At the r2SCAN level, the (100) surface of ordered In0.6Al0.4P0.6As0.4 [Imm2] (4.1 Å thin film) shows an IP of 5.4 eV.
At the PBEsol level, the (001) surface of LiMnF4 [P21/c] (13.1 Å film) shows an IP of 6.4 eV.
At the HSE06 level, the (010) surface of Tl2PdClBr3 [Amm2] (10.1 Å thin film) shows an IP of 6.0 eV.
At the HISS level, the (10-10) surface of AgCuF6 [R-3] (6.1 Å thin film) shows an IP of 10.8 eV.
At the HSE06 level, the (010) surface of SbAlTe3 [P21/m] (4.0 Å thin film) shows an IP of 5.9 eV.
In the lab, Bi2Te3 (R-3m) shows an ionisation energy of 5.3 eV (photoemission threshold). According to r2SCAN+D3(BJ), a freestanding sheet of Bi2Te3 [Pnma] (layer count 2) has an IP of 5.2 eV.
According to HLE17, the (11-20) surface of CaCuSb [P63/mmc] (8.8 Å thin film) has an IP of 4.7 eV.
At the r2SCAN level, the (11-20) surface of ordered Hg0.6Zn0.4Te [R3m] (9.0 Å thin film) shows an IP of 5.3 eV.
At the HISS+SOC level, the (001) surface of Li3Ba2NbN4 [C2/c] (9.6 Å thin film) shows an IP of 3.7 eV.
At the HISS level, the (100) surface of AlBP2 [Pmn21] (8.6 Å thin film) shows an IP of 6.1 eV.
According to HSE06, the (101) surface of BaCaPb [P4/nmm] (4.4 Å thin film) has an IP of 2.5 eV.
According to HSEsol, the (11-20) surface of ordered ZnSe0.6Te0.4 [R3m] (8.2 Å thin film) has an IP of 6.0 eV.
According to PBEsol, the (0001) surface of KCaBr3 [R-3] (14.3 Å thin film) has an IP of 7.5 eV.
At the HSEsol level, the (010) surface of BeHg4Te5 [Cm] (4.5 Å thin film) shows an IP of 5.6 eV.
According to HSE03, the (010) surface of YScN2 [C2/m] (14.9 Å thin film) has an IP of 3.3 eV.
At the HSE06 level, the (010) surface of V2Ti2O7 [P-1] (5.0 Å thin film) shows an IP of 6.3 eV.